First-principles data

Formula, Case, Functional, Remark, Hirshfeld magnetic moment of Zr [μB], Total spin moment M_tot [μB]
"one zirconium atom on an unsupported 1T-HfSe2 monolayer with two selenium vacancies, one on each side, at the closest possible distance", at its landing site, r2SCAN+rVV10, the spin state depends on the k-mesh, 0.62, 0.0